With r2SCAN+rVV10//rev-vdW-DF2, we obtain for cyclo-C(CH2CH3)CH2CH2CH2CHCH_ads at the Ru(10-11) surface (remark: the same calculation in rev-vdW-DF2 missed its lab check) an energy of formation from CH4(g) and H2(g) of 5.18 eV. With RPBE//rev-vdW-DF2, we obtain for MoO(PhEt) adsorbed on Mo(111) (PhEt: ethylbenzene) (remark: the same calculation in rev-vdW-DF2 missed its lab check) a ΔE_form (ref. Mo(s), CH4(g), H2O(g), H2(g)) of 6.94 eV. With DD-PBE0, we obtain for H_i in a-InGaZnO4 (quench rate 3 K/ps) (mean over sites, Fermi level at the conduction band minimum, against ½H2) (remark: a learned potential made the glass; not checked against measurements; some of its traps are shallow in r2SCAN, and may ionise in a larger cell) a charged-state formation energy (q = -1) of 0.47 eV.